Simulation summary

Formula; Case; Method; Energy per atom referenced to the I41/a structure [meV atom⁻¹]
scheelite-type lead tungsten oxide; C2/c before relaxation; GGA-PBEsol; 0.000